Computed values

With r²SCAN, we obtain for Ca$_2$CuPt$_2$ [Immm, orthorhombic] a states at Fermi level with spin-orbit coupling of 0.34 per eV per atom and a cohesive energy with spin-orbit coupling of 4.47 eV/atom. Calculations on Ag$_6$Ga$_8$Sn [R$\bar{3}$, rhombohedral] with r²SCAN yield a states at Fermi level with spin-orbit coupling of 0.36 per eV per atom. With r²SCAN, we obtain for Au$_6$CaSn [P$\bar{1}$, triclinic] a states at Fermi level with spin-orbit coupling of 0.34 per eV per atom. Calculations on Hg$_2$P$_4$Sr$_3$ [C2/m, monoclinic] with r²SCAN+rVV10 yield a states at Fermi level with spin-orbit coupling of 0.05 per eV per atom. With r²SCAN, we obtain for CuPtY$_2$ [Pmc2$_1$, orthorhombic] a states at Fermi level with spin-orbit coupling of 0.60 per eV per atom and a cohesive energy with spin-orbit coupling of 5.12 eV/atom. With r²SCAN, we obtain for La$_3$NiO$_6$S$_3$W [P6$_3$/m, hexagonal] a states at Fermi level with spin-orbit coupling of 0.09 per eV per atom and a cohesive energy with spin-orbit coupling of 6.20 eV/atom. Calculations on AcAg$_2$Zn$_3$ [P6/mmm, hexagonal] with r²SCAN yield a states at Fermi level with spin-orbit coupling of 0.50 per eV per atom. Calculations on Bi$_7$Cu$_4$S$_{12}$ [C2/m, monoclinic] with r²SCAN yield a states at Fermi level with spin-orbit coupling of 0.16 per eV per atom. Calculations on HfTi2Se6 [P-31m] with r²SCAN+rVV10 yield a states at Fermi level with spin-orbit coupling of 0.10 per eV per atom. Calculations on Li6CdPb [R-3m] with r²SCAN yield a states at Fermi level with spin-orbit coupling of 0.31 per eV per atom. Calculations on S$_3$SnTi [P2$_1$/m, monoclinic] with r²SCAN+rVV10 yield a states at Fermi level with spin-orbit coupling of 0.19 per eV per atom. With r²SCAN, we obtain for Cu$_2$Sn$_2$Y [P2$_1$/m, monoclinic] a states at Fermi level with spin-orbit coupling of 0.29 per eV per atom. Calculations on AuPdSbSn [P3m1, trigonal] with r²SCAN yield a states at Fermi level with spin-orbit coupling of 0.38 per eV per atom. With r²SCAN+rVV10, we obtain for In$_2$La$_5$Te$_2$ [Cmce, orthorhombic] a states at Fermi level with spin-orbit coupling of 0.72 per eV per atom. With r²SCAN, we obtain for CoCuNi$_2$Pt$_4$ [P4mm, tetragonal] a states at Fermi level with spin-orbit coupling of 0.85 per eV per atom and a cohesive energy with spin-orbit coupling of 4.91 eV/atom. With r²SCAN, we obtain for Mg6AlSn [P4/mmm] a states at Fermi level with spin-orbit coupling of 0.37 per eV per atom. With r²SCAN, we obtain for AuNiPdSn [F$\bar{4}$3m, cubic] a states at Fermi level with spin-orbit coupling of 0.44 per eV per atom. Calculations on AgAuIn [I4mm, tetragonal] with r²SCAN yield a states at Fermi level with spin-orbit coupling of 0.29 per eV per atom. With r²SCAN, we obtain for Ti3AuC2 [P63/mmc] a states at Fermi level with spin-orbit coupling of 0.50 per eV per atom. With r²SCAN, we obtain for AlAuZr$_2$ [I4/mmm, tetragonal] a states at Fermi level with spin-orbit coupling of 0.87 per eV per atom. Calculations on Pt$_2$Rh$_3$V [Cmmm, orthorhombic] with r²SCAN yield a states at Fermi level with spin-orbit coupling of 0.86 per eV per atom and a cohesive energy with spin-orbit coupling of 5.42 eV/atom. Calculations on Ni6SnSi [P4/mmm] with r²SCAN yield a states at Fermi level with spin-orbit coupling of 0.49 per eV per atom. With r²SCAN, we obtain for Hf$_5$O$_2$ [C2/c, monoclinic] a states at Fermi level with spin-orbit coupling of 0.26 per eV per atom and a cohesive energy with spin-orbit coupling of 6.75 eV/atom. Calculations on AlHf$_2$Mo [P4/mmm, tetragonal] with r²SCAN yield a states at Fermi level with spin-orbit coupling of 0.52 per eV per atom.